Relaxed structures from a DFT study of Zn on Si's site at the Lomer edge dislocation in Si (Fd-3m)

They can include metastable forms and reference structures, such as a clean host or a free molecule. Learned potentials proposed many of the starting structures, and made any amorphous part.

The defect in the dipole's cell (Si559Zn, charge -2), relaxed in r2SCAN:
560
Lattice="19.118 -19.3038 -1.9265 19.1181 19.3038 1.9234 0 0 15.3992" pbc="T T T"
Si 19.194 -17.248 -0.002
Si 21.212 -15.867 -0.002
Si 17.382 -15.844 -0.002
Si 15.891 -11.681 -0.001
Si 19.627 -11.74 -0.002
Si 23.469 -11.732 -0.003
Si 12.122 -11.559 -0.002
Si 25.449 -10.368 -0.003
Si 14.046 -10.295 -0.001
Si 17.781 -10.32 -0.001
Si 21.551 -10.345 -0.003
Si 8.276 -6.472 -0.001
Si 12.12 -6.469 -0.001
Si 15.833 -6.306 -0.001
Si 19.542 -6.188 -0.003
Si 23.404 -6.158 -0.003
Si 27.352 -6.03 -0.003
Si 31.272 -6.036 -0.002
Si 10.197 -5.238 -0.001
Si 6.492 -5.023 -0.001
Si 13.904 -5.02 -0.001
Si 17.587 -4.812 -0.002
Si 21.403 -4.795 -0.003
Si 25.295 -4.727 -0.003
Si 33.335 -4.739 -0.002
Si 29.319 -4.57 -0.002
Si 9.005 -1.244 -0.001
Si 11.387 -1.243 0
Si 5.41 -0.765 0
Si 14.98 -0.76 -0.002
Si 1.537 -0.708 0
Si 18.864 -0.693 -0.002
Si 35.897 -0.664 -0.003
Si 22.747 -0.641 -0.002
Si 26.671 -0.603 -0.002
Si 31.949 -0.54 -0.002
Si 18.844 -18.593 1.923
Si 17.575 -14.487 1.923
Si 21.393 -14.496 1.923
Si 19.528 -13.108 1.923
Si 23.395 -13.136 1.922
Si 15.822 -12.992 1.925
Si 10.196 -9.011 1.923
Si 14.051 -9.009 1.923
Si 17.786 -8.982 1.923
Si 21.554 -8.953 1.922
Si 25.45 -8.931 1.922
Si 29.312 -8.926 1.923
Si 8.262 -7.747 1.925
Si 12.127 -7.746 1.923
Si 15.895 -7.621 1.923
Si 19.629 -7.56 1.922
Si 23.471 -7.564 1.92
Si 27.377 -7.48 1.922
Si 10.198 -3.99 1.924
Si 6.585 -3.72 1.924
Si 13.813 -3.717 1.923
Si 17.404 -3.452 1.922
Si 21.233 -3.437 1.934
Si 25.172 -3.324 1.92
Si 33.46 -3.338 1.922
Si 29.318 -3.124 1.94
Si 8.508 -2.477 1.924
Si 11.887 -2.477 1.924
Si 4.987 -2.099 1.925
Si 15.411 -2.096 1.921
Si 19.217 -2.049 1.918
Si 23.052 -2.006 1.897
Si 35.566 -2.02 1.922
Si 27.098 -1.905 1.91
Si 31.562 -1.898 1.922
Si 7.939 1.896 1.924
Si 12.453 1.896 1.924
Si 3.936 2.022 1.924
Si 16.457 2.024 1.921
Si 20.325 2.06 1.913
Si 24.068 2.081 1.891
Si 34.511 2.1 1.921
Si 27.592 2.463 1.902
Si 30.993 2.483 1.922
Si 10.196 3.109 1.924
Si 6.043 3.342 1.924
Si 14.349 3.342 1.925
Si 18.303 3.434 1.922
Si 22.134 3.47 1.945
Si 25.658 3.7 1.936
Si 32.914 3.724 1.926
Si 29.284 3.978 1.92
Si 8.258 7.484 1.924
Si 12.131 7.483 1.924
Si 16.039 7.569 1.924
Si 19.878 7.563 1.922
Si 23.612 7.616 1.921
Si 27.378 7.741 1.92
Si 10.195 8.927 1.924
Si 14.06 8.933 1.924
Si 17.957 8.957 1.924
Si 21.725 8.982 1.923
Si 25.454 9.007 1.923
Si 29.308 9.009 1.921
Si 23.681 12.994 1.923
Si 16.108 13.139 1.924
Si 19.975 13.109 1.924
Si 18.111 14.498 1.924
Si 21.928 14.488 1.923
Si 19.194 -17.249 3.848
Si 21.212 -15.867 3.847
Si 17.383 -15.843 3.848
Si 15.893 -11.68 3.849
Si 19.627 -11.74 3.848
Si 23.469 -11.733 3.847
Si 12.123 -11.558 3.847
Si 25.449 -10.368 3.847
Si 14.047 -10.295 3.848
Si 17.782 -10.318 3.849
Si 21.551 -10.346 3.846
Si 8.276 -6.471 3.849
Si 12.12 -6.468 3.847
Si 15.831 -6.307 3.848
Si 23.4 -6.164 3.848
Si 27.349 -6.034 3.848
Si 10.197 -5.237 3.849
Si 6.492 -5.022 3.849
Si 13.903 -5.02 3.848
Si 17.585 -4.814 3.846
Si 21.392 -4.816 3.85
Si 25.289 -4.731 3.838
Si 33.334 -4.738 3.847
Si 9.007 -1.243 3.849
Si 11.39 -1.243 3.849
Si 5.41 -0.765 3.85
Si 14.987 -0.762 3.847
Si 1.537 -0.708 3.849
Si 18.863 -0.706 3.844
Si 22.738 -0.658 3.833
Si 35.897 -0.665 3.846
Si 26.652 -0.544 3.828
Si 31.951 -0.541 3.845
Si 7.546 0.544 3.849
Si 12.849 0.545 3.848
Si 3.602 0.668 3.849
Si 16.796 0.67 3.846
Si 20.671 0.717 3.84
Si 24.522 0.807 3.834
Si 34.087 0.766 3.846
Si 28.106 1.249 3.837
Si 30.489 1.246 3.844
Si 10.195 4.572 3.849
Si 6.169 4.741 3.849
Si 14.221 4.741 3.849
Si 18.116 4.808 3.846
Si 21.914 4.829 3.85
Si 25.617 5.027 3.84
Si 33.013 5.025 3.849
Si 29.302 5.234 3.842
Si 8.233 6.035 3.849
Si 12.159 6.035 3.849
Si 16.114 6.166 3.849
Si 23.682 6.308 3.85
Si 31.224 6.468 3.846
Si 17.954 10.349 3.849
Si 21.724 10.32 3.847
Si 25.457 10.293 3.847
Si 14.058 10.369 3.849
Si 16.037 11.736 3.849
Si 19.879 11.742 3.849
Si 23.614 11.681 3.848
Si 12.133 11.819 3.849
Si 22.117 15.845 3.848
Si 18.289 15.87 3.848
Si 20.307 17.251 3.848
Si 10.197 -10.285 3.853
Si 19.531 -6.202 3.854
Si 31.277 -6.044 3.854
Si 29.323 -4.585 3.852
Si 19.972 6.208 3.856
Si 27.389 6.482 3.855
Si 18.844 -18.593 5.773
Si 17.575 -14.487 5.773
Si 21.393 -14.497 5.772
Si 19.528 -13.109 5.772
Si 23.395 -13.136 5.772
Si 15.819 -12.996 5.772
Si 10.2 -9.003 5.775
Si 14.051 -9.01 5.774
Si 17.782 -8.988 5.777
Si 21.553 -8.955 5.772
Si 25.449 -8.934 5.773
Si 29.311 -8.927 5.773
Si 8.264 -7.744 5.775
Si 12.131 -7.74 5.774
Si 15.895 -7.623 5.773
Si 19.624 -7.567 5.776
Si 23.47 -7.567 5.771
Si 27.375 -7.482 5.772
Si 10.197 -3.991 5.774
Si 6.585 -3.72 5.774
Si 13.811 -3.719 5.774
Si 17.398 -3.458 5.772
Si 21.223 -3.435 5.769
Si 25.161 -3.338 5.768
Si 33.456 -3.339 5.772
Si 29.304 -3.112 5.77
Si 8.508 -2.477 5.774
Si 11.887 -2.478 5.774
Si 4.986 -2.099 5.775
Si 15.409 -2.097 5.772
Si 19.206 -2.05 5.77
Si 23.057 -2.009 5.762
Si 35.564 -2.019 5.772
Si 27.051 -1.883 5.762
Si 31.56 -1.893 5.771
Si 7.94 1.895 5.774
Si 12.455 1.895 5.773
Si 3.936 2.022 5.774
Si 16.459 2.022 5.772
Si 20.317 2.054 5.769
Si 24.106 2.091 5.775
Si 34.513 2.1 5.771
Si 27.614 2.478 5.767
Si 30.991 2.476 5.769
Si 10.197 3.109 5.774
Si 6.044 3.342 5.773
Si 14.351 3.342 5.774
Si 18.3 3.438 5.773
Si 22.123 3.467 5.771
Si 25.693 3.728 5.769
Si 32.913 3.72 5.771
Si 29.303 3.993 5.771
Si 8.257 7.484 5.774
Si 12.131 7.483 5.774
Si 16.038 7.57 5.774
Si 19.873 7.572 5.777
Si 23.613 7.623 5.771
Si 27.385 7.756 5.777
Si 10.195 8.927 5.774
Si 14.059 8.934 5.774
Si 17.952 8.963 5.777
Si 21.725 8.986 5.774
Si 25.456 9.012 5.774
Si 23.681 12.996 5.772
Si 16.108 13.14 5.774
Si 19.975 13.111 5.773
Si 18.111 14.499 5.773
Si 21.928 14.489 5.773
Si 19.194 -17.249 7.698
Si 21.212 -15.867 7.697
Si 17.383 -15.843 7.698
Si 15.889 -11.685 7.698
Si 19.626 -11.742 7.697
Si 23.468 -11.734 7.697
Si 12.123 -11.559 7.701
Si 25.449 -10.371 7.697
Si 10.196 -10.286 7.697
Si 14.046 -10.295 7.699
Si 17.777 -10.326 7.698
Si 21.55 -10.347 7.697
Si 8.275 -6.471 7.701
Si 12.12 -6.468 7.701
Si 15.83 -6.309 7.699
Si 19.535 -6.195 7.697
Si 23.398 -6.164 7.697
Si 27.347 -6.033 7.697
Si 31.271 -6.036 7.697
Si 10.197 -5.237 7.7
Si 6.492 -5.021 7.7
Si 13.903 -5.02 7.7
Si 17.583 -4.815 7.697
Si 21.396 -4.801 7.697
Si 25.287 -4.733 7.697
Si 33.333 -4.737 7.698
Si 29.31 -4.569 7.697
Si 9.007 -1.243 7.699
Si 11.39 -1.243 7.699
Si 5.41 -0.765 7.7
Si 14.986 -0.764 7.698
Si 1.536 -0.708 7.7
Si 18.86 -0.708 7.698
Si 22.731 -0.668 7.698
Si 35.897 -0.665 7.697
Si 26.66 -0.546 7.697
Si 31.951 -0.542 7.697
Si 7.547 0.544 7.699
Si 12.849 0.545 7.699
Si 3.602 0.668 7.699
Si 16.794 0.67 7.698
Si 20.668 0.715 7.698
Si 24.531 0.777 7.698
Si 34.088 0.767 7.697
Si 28.111 1.25 7.697
Si 30.493 1.248 7.698
Si 10.196 4.571 7.699
Si 6.17 4.74 7.698
Si 14.222 4.739 7.699
Si 18.116 4.808 7.698
Si 21.929 4.816 7.698
Si 25.608 5.023 7.698
Si 33.01 5.021 7.696
Si 29.307 5.236 7.698
Si 8.233 6.034 7.698
Si 12.159 6.034 7.699
Si 16.115 6.166 7.699
Si 19.979 6.199 7.698
Si 23.681 6.313 7.698
Si 27.389 6.476 7.698
Si 31.227 6.472 7.697
Si 21.724 10.323 7.698
Si 25.457 10.298 7.698
Si 14.059 10.367 7.701
Si 17.95 10.356 7.699
Si 16.034 11.74 7.699
Si 19.879 11.744 7.699
Si 23.613 11.684 7.698
Si 12.135 11.815 7.702
Si 22.116 15.845 7.698
Si 18.288 15.87 7.699
Si 20.306 17.251 7.698
Si 18.844 -18.593 9.623
Si 17.574 -14.487 9.623
Si 21.392 -14.496 9.623
Si 19.527 -13.109 9.622
Si 23.395 -13.137 9.622
Si 15.821 -12.994 9.624
Si 10.195 -9.012 9.626
Si 14.05 -9.01 9.624
Si 17.781 -8.988 9.62
Si 21.552 -8.955 9.621
Si 25.449 -8.935 9.621
Si 29.312 -8.927 9.621
Si 8.262 -7.747 9.625
Si 12.126 -7.746 9.625
Si 15.894 -7.623 9.624
Si 19.623 -7.567 9.618
Si 23.47 -7.568 9.622
Si 27.375 -7.482 9.622
Si 10.197 -3.991 9.624
Si 6.585 -3.72 9.625
Si 13.812 -3.718 9.625
Si 17.398 -3.458 9.622
Si 21.222 -3.436 9.625
Si 25.162 -3.338 9.625
Si 33.456 -3.339 9.623
Si 29.304 -3.111 9.625
Si 8.508 -2.476 9.624
Si 11.887 -2.477 9.625
Si 4.986 -2.098 9.625
Si 15.41 -2.096 9.624
Si 19.206 -2.05 9.625
Si 23.057 -2.011 9.633
Si 35.564 -2.019 9.622
Si 27.051 -1.883 9.633
Si 31.56 -1.893 9.624
Si 7.94 1.895 9.624
Si 12.455 1.895 9.624
Si 3.936 2.022 9.624
Si 16.46 2.022 9.625
Si 20.317 2.054 9.626
Si 24.106 2.092 9.621
Si 34.513 2.1 9.622
Si 27.613 2.478 9.627
Si 30.992 2.476 9.626
Si 10.197 3.109 9.624
Si 6.044 3.342 9.624
Si 14.351 3.342 9.624
Si 18.3 3.438 9.624
Si 22.123 3.466 9.625
Si 25.693 3.728 9.627
Si 32.914 3.721 9.623
Si 29.303 3.992 9.625
Si 8.258 7.482 9.624
Si 12.132 7.482 9.624
Si 16.04 7.567 9.624
Si 19.873 7.571 9.619
Si 23.614 7.623 9.625
Si 27.384 7.754 9.62
Si 10.195 8.925 9.624
Si 14.062 8.93 9.624
Si 17.953 8.963 9.62
Si 21.724 8.986 9.622
Si 25.456 9.012 9.621
Si 23.681 12.996 9.624
Si 16.106 13.14 9.625
Si 19.974 13.111 9.624
Si 18.11 14.499 9.624
Si 21.927 14.489 9.624
Si 19.193 -17.248 11.548
Si 21.212 -15.867 11.547
Si 17.382 -15.844 11.548
Si 15.891 -11.681 11.549
Si 19.627 -11.74 11.547
Si 23.469 -11.733 11.547
Si 25.449 -10.368 11.547
Si 14.046 -10.296 11.549
Si 17.781 -10.32 11.548
Si 21.55 -10.346 11.547
Si 8.275 -6.472 11.55
Si 12.119 -6.47 11.549
Si 15.831 -6.307 11.548
Si 19.531 -6.202 11.541
Si 23.4 -6.165 11.545
Si 27.349 -6.034 11.546
Si 31.277 -6.044 11.541
Si 10.196 -5.238 11.549
Si 6.491 -5.023 11.549
Si 13.902 -5.021 11.549
Si 17.584 -4.814 11.548
Si 21.392 -4.817 11.544
Si 33.335 -4.739 11.547
Si 29.323 -4.585 11.542
Si 9.007 -1.243 11.549
Si 11.39 -1.243 11.55
Si 5.41 -0.765 11.55
Si 14.987 -0.762 11.549
Si 1.536 -0.708 11.549
Si 35.897 -0.665 11.547
Si 31.951 -0.541 11.55
Si 7.546 0.544 11.549
Si 12.849 0.545 11.549
Si 3.602 0.668 11.549
Si 34.087 0.766 11.548
Si 10.195 4.572 11.549
Si 6.169 4.74 11.549
Si 14.221 4.74 11.549
Si 21.913 4.829 11.546
Si 33.012 5.024 11.547
Si 8.233 6.034 11.549
Si 12.159 6.034 11.549
Si 16.115 6.165 11.549
Si 19.972 6.208 11.54
Si 23.681 6.308 11.546
Si 27.389 6.481 11.542
Si 31.224 6.468 11.549
Si 17.954 10.349 11.549
Si 21.723 10.32 11.549
Si 25.457 10.293 11.549
Si 14.059 10.366 11.546
Si 16.037 11.735 11.548
Si 19.879 11.742 11.548
Si 23.613 11.681 11.548
Si 12.135 11.815 11.545
Si 22.116 15.845 11.549
Si 18.287 15.87 11.549
Si 20.306 17.252 11.548
Si 12.122 -11.56 11.55
Si 25.288 -4.731 11.555
Si 18.863 -0.706 11.552
Si 22.738 -0.659 11.561
Si 26.652 -0.544 11.566
Si 16.796 0.67 11.551
Si 20.671 0.716 11.556
Si 24.521 0.807 11.561
Si 28.106 1.248 11.557
Si 30.489 1.246 11.552
Si 18.117 4.807 11.551
Si 25.616 5.026 11.557
Si 29.302 5.234 11.554
Si 18.845 -18.593 13.473
Si 17.574 -14.487 13.473
Si 21.392 -14.496 13.472
Si 19.527 -13.108 13.472
Si 23.395 -13.136 13.472
Si 15.819 -12.995 13.473
Si 10.196 -9.011 13.474
Si 14.051 -9.009 13.473
Si 17.785 -8.983 13.473
Si 21.554 -8.953 13.471
Si 25.45 -8.932 13.472
Si 29.312 -8.926 13.471
Si 8.262 -7.748 13.474
Si 12.127 -7.746 13.474
Si 15.895 -7.621 13.473
Si 19.629 -7.56 13.473
Si 23.471 -7.564 13.473
Si 27.377 -7.48 13.473
Si 10.197 -3.991 13.474
Si 6.585 -3.721 13.474
Si 13.812 -3.718 13.473
Si 17.404 -3.452 13.472
Si 21.234 -3.436 13.46
Si 25.171 -3.324 13.474
Si 33.46 -3.338 13.472
Si 29.318 -3.124 13.455
Si 8.508 -2.477 13.473
Si 11.887 -2.477 13.475
Si 4.987 -2.099 13.474
Si 15.411 -2.096 13.474
Si 19.217 -2.049 13.478
Si 23.052 -2.005 13.497
Si 35.566 -2.02 13.472
Si 27.098 -1.905 13.484
Si 31.562 -1.898 13.473
Si 7.939 1.896 13.474
Si 12.453 1.896 13.474
Si 3.936 2.022 13.474
Si 16.457 2.024 13.475
Si 20.326 2.06 13.482
Si 24.066 2.077 13.507
Si 34.511 2.1 13.473
Si 27.593 2.463 13.492
Si 30.992 2.483 13.474
Si 10.196 3.109 13.474
Si 6.043 3.342 13.474
Si 14.349 3.341 13.473
Si 18.303 3.434 13.475
Si 22.135 3.47 13.451
Si 25.657 3.698 13.461
Si 32.914 3.723 13.47
Si 29.284 3.979 13.475
Si 8.257 7.484 13.473
Si 12.131 7.483 13.474
Si 16.039 7.568 13.474
Si 19.878 7.563 13.475
Si 23.612 7.616 13.475
Si 27.378 7.741 13.477
Si 10.195 8.927 13.473
Si 14.06 8.933 13.473
Si 17.956 8.957 13.474
Si 21.725 8.982 13.473
Si 25.454 9.006 13.473
Si 29.308 9.009 13.474
Si 23.681 12.994 13.473
Si 16.108 13.139 13.473
Si 19.975 13.11 13.473
Si 18.111 14.498 13.474
Si 21.928 14.488 13.473
Si 7.546 0.544 15.399
Si 12.845 0.545 15.398
Si 3.602 0.668 15.399
Si 16.789 0.668 15.398
Si 20.689 0.699 15.397
Zn 24.619 0.745 15.401
Si 34.084 0.763 15.397
Si 28.109 1.195 15.397
Si 30.493 1.253 15.398
Si 10.195 4.572 15.398
Si 6.169 4.741 15.398
Si 14.221 4.74 15.399
Si 18.117 4.807 15.398
Si 21.928 4.802 15.397
Si 25.599 4.994 15.398
Si 33.01 5.022 15.397
Si 29.3 5.231 15.398
Si 8.233 6.035 15.398
Si 12.159 6.034 15.399
Si 16.115 6.165 15.399
Si 19.985 6.192 15.398
Si 23.68 6.298 15.398
Si 27.373 6.457 15.398
Si 31.221 6.466 15.397
Si 17.954 10.349 15.398
Si 21.724 10.319 15.398
Si 25.457 10.292 15.398
Si 14.058 10.368 15.398
Si 16.037 11.736 15.399
Si 19.879 11.741 15.398
Si 23.613 11.68 15.397
Si 12.133 11.819 15.398
Si 22.117 15.845 15.398
Si 18.289 15.87 15.398
Si 20.307 17.251 15.398
